DFT results

PBEsol ΔSCF on r²SCAN+rVV10 geometries gives a surface Rh atom (bonded to 9 Rh, and to Cl of the adsorbate; level with the adsorbate-free surface's top heavy atom; one of 4 alike) beside intact adsorbed WCl5 on Rh(111) (clean surface) (coverage = 1.01/nm2) (remark: its lab check passed, but had no case like this; includes a rearrangement of the slab; may be in another magnetic state; at best metastable, as a reacted form is lower) a Rh 3d5/2 core-level binding energy relative to E_F (calibrated against one experimental peak) of 306.82 eV and a Rh 3d5/2 CLS relative to the substrate component of -0.40 eV.